{"formula": "single-silanol-terminated (101) surface of α-cristobalite SiO₂ with a hydroxyl density of 4.9 nm⁻²", "case": "etch step (*O)3Si(CH3) + H2O(g) → (*O)3Si(OH) + CH4(g) (H2O replacing CH3), simulation cell of 1.63 nm²", "xc": "HSE06-D3(BJ)//r²SCAN+rVV10", "calculated energy gap Eg of the thin slab with its surface states prior to the reaction [eV]": 7.57, "E_HOMO − E_vac of the slab before reaction [eV]": -8.83, "pre-reaction lowest unoccupied energy level of the slab with respect to vacuum [eV]": -1.27, "calculated gap between the highest occupied and lowest unoccupied levels of the thin slab at the TS, including surface states [eV]": 6.63, "calculated E_LUMO − E_HOMO of the reacted thin slab (surface states counted, any gas product removed) [eV]": 7.76, "highest occupied eigenvalue of the reacted slab, referenced to the vacuum level, with no gas-phase products present [eV]": -9.20}
{"formula": "silicon (100) surface in the 2×1 reconstruction with one fluorine atom at each end of every dimer", "case": "etch step (*Si)2(*SiF)SiF + HF(g) → (*Si)(*SiF)SiF2 + *SiH (HF breaking the Si-Si back bond; doped with As; As in place of a subsurface Si, two bonds from the site), simulation cell of 1.18 nm²", "xc": "HSE06-D3(BJ)//r²SCAN+rVV10", "remark": "a state is metallic, and so sensitive to the k-mesh; its electronic state is in doubt; its k-points omit Γ, so the gap may be too wide", "calculated energy gap Eg of the thin slab with its surface states prior to the reaction [eV]": 0.00, "calculated gap between the highest occupied and lowest unoccupied levels of the thin slab at the TS, including surface states [eV]": 0.02}
{"formula": "Si0.5Ge0.5(100), with OH on each dimer's Si and H on its Ge, on alternate sides of the row", "case": "etch step (*Ge)(*GeH)(*Si)Si(OH) + HBr(g) → (*Ge)(*GeH)SiBr(OH) + *SiH (HBr breaking the Si-Si back bond), at the Si that starts bonded to O at 1.66, Si at 2.36, Ge at 2.40 and Ge at 2.47 Å, whose 2.36 Å bond breaks, 1.22 nm² cell", "xc": "HSE06-D3(BJ)//r²SCAN+rVV10", "remark": "its k-points omit Γ, so the gap may be too wide; one random arrangement of the alloy; other bonds change too", "calculated energy gap Eg of the thin slab with its surface states after reaction, before product desorption [eV]": 2.08}
{"formula": "bare β-Si₃N₄(10-10) slab", "case": "etch step CH3Cl(g) → CH3 (on 1 N) + Cl (on 1 Si), with the surface's N-Si parted (CH3Cl breaking its C-Cl bond), simulation cell of 1.32 nm²", "xc": "HSE06-D3(BJ)//r²SCAN+rVV10", "calculated energy gap Eg of the thin slab with its surface states prior to the reaction [eV]": 2.73, "E_HOMO − E_vac of the slab before reaction [eV]": -5.69, "pre-reaction lowest unoccupied energy level of the slab with respect to vacuum [eV]": -2.96, "calculated gap between the highest occupied and lowest unoccupied levels of the thin slab at the TS, including surface states [eV]": 1.65, "calculated energy gap Eg of the thin slab with its surface states after reaction, before product desorption [eV]": 2.90}